Calculated properties

| Crystal | Space group | Case | expt. | Method | Result |
|---|---|---|---|---|---|
| Ba2LaBiO6 (barium lanthanum bismuth oxide) | C2/m, no. 12 | - | - | r2SCAN meta-GGA | density 7.00 g/cm³; energy above competing phases -65 meV/atom; cohesive energy 5.33 eV/atom |
| Ba7Ca2Mn5O20 (barium calcium manganese oxide) | R-3m, no. 166 | - | - | r2SCAN+U | density 5.40 g/cm³; energy above competing phases -10 meV/atom |
| α-chromia | - | - | density 5.21 g/cm³ (specific gravity) | r2SCAN+U | density 5.20 g/cm³ |
| AgZnInTe3 (silver zinc indium telluride) | C2221, no. 20 | - | - | r2SCAN meta-GGA | density 5.78 g/cm³; energy above competing phases 10 meV/atom; cohesive energy 2.68 eV/atom |
| TiTe5 (titanium telluride) | Cmcm, no. 63 | - | - | vdW-DF3-opt2 | density 6.08 g/cm³; states at Fermi level 0.219 per eV per atom |
| MoBe3Cd4Sn8P16 | I-4, no. 82 | - | - | r2SCAN meta-GGA | density 4.55 g/cm³; energy above competing phases 100 meV/atom; cohesive energy 3.33 eV/atom |
| HfTaN2 (hafnium tantalum nitride) | P63/mmc, no. 194 | nonmagnetic calculation | - | r2SCAN meta-GGA | density 14.56 g/cm³; cohesive energy 7.44 eV/atom; states at Fermi level 0.446 per eV per atom |
| Ti2Mo intermetallic | I4/mmm, no. 139 | - | - | OFR2 | density 6.56 g/cm³; states at Fermi level 1.65 per eV per atom |
| BaV13O18 (barium vanadium oxide) | P1, no. 1 | - | - | r2SCAN+U | density 5.22 g/cm³; energy above competing phases 2 meV/atom |
| HfCd7Sn8Sb8As8 | P1, no. 1 | - | - | r2SCAN+rVV10 | density 5.80 g/cm³; energy above competing phases 100 meV/atom; cohesive energy 2.91 eV/atom; states at Fermi level 0.17 per eV per atom |
| Mo27C (molybdenum carbide) | I4/mmm, no. 139 | nonmagnetic calculation | - | r2SCAN meta-GGA | density 10.03 g/cm³; cohesive energy 5.65 eV/atom; states at Fermi level 0.648 per eV per atom |
| germanium monosulfide | Cmcm, no. 63 | - | GeS (amorphous): density 3.31 g/cm³ | r2SCAN+D4 | density 3.59 g/cm³; energy above competing phases 27 meV/atom |